Q: What does r²SCAN-D4//ωB97X-D3(BJ) give for the gas-phase protolysis TaCp(CO)4 + HBr → TaBr(CO)4 + CpH (remark: the same calculation in ωB97M-V missed its lab check on activation energies)?
A: The activation enthalpy at 298 K (from separated reactants, singlet path) is 123.4 kJ/mol.

Q: What does LAK on r²SCAN geometries give for an O atom (bonded to 2 In and 1 Ga; 3.27 Å from the defect) (the lower in coupling of 2 such) at an O vacancy holding one H (charge -1; as H on metal; the missing O was bonded to 1 In and 2 Ga; nearest metals In at 1.7 Å, Ga at 1.9 Å, Ga at 2.4 Å, In at 3.2 Å and Ga at 3.4 Å) in amorphous In-Ga mixed oxide with a molar In-to-Ga ratio of 2:1 (remark: such values missed their lab check; a learned potential made the glass; it may ionize in a larger cell; metals trap two of the electrons, and in HSE06 such forms are almost never as stable as charge +1)?
A: The quadrupole coupling C_Q of ¹⁷O is 4.32 MHz.

Task: estimate the r²SCAN result for an O atom (bonded to 4 Zn; 2.85 Å from the defect) at an O vacancy holding one H (charge -1; as H on metal; the missing O was bonded to 1 In and 3 Zn; nearest metals Zn at 1.5 Å, Zn at 1.9 Å, In at 2.2 Å, Zn at 2.7 Å and Zn at 2.9 Å) in amorphous In-Zn oxide (In:Zn = 1:3) (remark: not checked against measurements; a learned potential made the glass; it may ionize in a larger cell; metals trap two of the electrons, and in HSE06 such forms are almost never as stable as charge +1; without the cell's charged background, about 0.2 eV higher per unit of positive charge; with the core hole its sign may differ).
Answer: initial-state O 1s binding-energy shift (relative to its element's mean in the defect-free film) -0.02 eV and initial-state O 1s binding-energy shift (relative to the same atom without the defect) -0.14 eV

Q: What does r²SCAN give for an O atom (bonded to 2 In, 1 Ga and 1 Zn at 1.93 to 2.19 Å) in amorphous In-Ga-Zn oxide (In:Ga:Zn = 2:3:1) (defect-free, quenched sample 3) (remark: such values missed their lab check; a learned potential made the glass)?
A: The quadrupole coupling C_Q of ¹⁷O is -2.62 MHz and the field-gradient asymmetry η is 0.77.

Q: What does rev-vdW-DF2 give for an ordered monolayer of the carboxylic acid C13H23F3O2 (R-COOH → RCOO* + ½ H2, R = 12,12,12-trifluorododecyl) on bare W(110) (remark: not checked against measurements; a small difference, which magnifies errors; at one density or more, a carboxylate has bent over, and binds through its carbon too)?
A: The reaction energy per added molecule (on going from 3.54 to 4.04 per nm², negative if favourable) is -1.8 eV and the reaction energy per added molecule (on going from 4.04 to 4.72 per nm², negative if favourable) is -3.6 eV.

Q: What does PBE0-D3(BJ)//ωB97X-D3(BJ) give for the pre-reaction complex of the gas-phase ligand exchange MoH(O)₂Br + BH₃ → MoH₂(O)₂ + BH₂Br (singlet spin state) (remark: not checked against measurements)?
A: The enthalpy at 298 K relative to the separated reactants is -158.9 kJ/mol.

Q: What does HSE06 ΔSCF on r²SCAN+rVV10 geometries give for an N atom (bonded to 2 C and Zr; accepting an H bond from O) of intact adsorbed ZrCp(NMe2)3 on InGaZnO₄ (amorphous, 6.9 surface OH per nm²) (coverage = 0.86/nm2) (remark: not checked against measurements; one small patch, and a learned potential made the glass; the surface is metastable, as it has a lower form; at best metastable, as a reacted form is lower)?
A: The core-level N 1s binding-energy shift (relative to N bonded to 2 C and Zr in gaseous ZrCp(NMe2)3, a mean over 3 such atoms) is -0.17 eV.

Task: estimate the HSEsol result for Al on Si's site next to P on Si's site in HfSiO4 (I41/amd) (in its lowest form at each charge) (remark: the supercell may bias an open shell's anisotropy; not checked against measurements).
Answer: lowest principal value of the elastic dipole (positive if it expands the crystal) (charge +1, Fermi level at the valence band top) 1.5 eV, middle principal value of the elastic dipole (positive if it expands the crystal) (charge +1, Fermi level at the valence band top) 5.8 eV and highest principal value of the elastic dipole (positive if it expands the crystal) (charge +1, Fermi level at the valence band top) 8.1 eV

Task: estimate the r²SCAN+rVV10 result for cation-codoped polar orthorhombic ZrO₂ containing Si (3.12% of cation sites) and Ce (3.12% of cation sites) (0 GPa, one Zr₃₀SiCeO₆₄ quasirandom supercell, spatially uniform +P to −P switching, cross-plane oxygen motion through Pbcm).
Answer: volume per cation site (at the transition state) 33.31 Å³ and calculated band gap (at the transition state) 2.29 eV

Task: estimate the PBE0-D3(BJ)//ωB97X-D3(BJ) result for an intermediate in the gas-phase exchange of ligands between TiF₄ and SnCl₄ to give TiClF₃ and SnCl₃F (on the singlet surface, new bonds made with the old ones still present) (remark: not checked against measurements).
Answer: enthalpy at 298 K relative to the separated reactants 32.6 kJ/mol

Task: estimate the r²SCAN+rVV10 result for the reaction Si-O + NH3 → Si-NH2 + H-O of one molecule with one Si-O bond in x = 1.5 composition of a-SiOₓ modeled by Si₄₄O₆₆ (transition state for attack on a representative 1.63 Å Si–O bond, attacked Si coordinated by 4 O, leaving O by 2 Si at 156° to that bond) (remark: the glass is a bond-switching model).
Answer: Bader charge of the attacked Si 3.22 e, Bader charge of the leaving O -1.52 e, Bader charge of the molecule's N -1.55 e and Bader charge of the transferred H 0.56 e

Task: estimate the r²SCAN molecular dynamics result for one impact of a neutral 25 eV Ar atom on AlN(0001), with NH2 on three in four of the top Al atoms and NH3 on the rest (incident along the normal, on a line that passes 0.88 Å from H 0.5 Å above the top and 0.77 Å from H 0.3 Å above the top, slab at 0 K, depths below the host's highest atom, negative above it) (remark: the total energy wasn't well conserved; one trajectory, not a mean).
Answer: kinetic energy of the projectile (at 1.2 fs) 25.02 eV, kinetic energy of the projectile (at 7.1 fs) 24.75 eV, kinetic energy of the projectile (at 13 fs) 22.35 eV, kinetic energy of the projectile (at 20.4 fs) 11.19 eV, kinetic energy of the projectile (at 35.5 fs) 0.91 eV and kinetic energy of the projectile (at 71.1 fs) 0.39 eV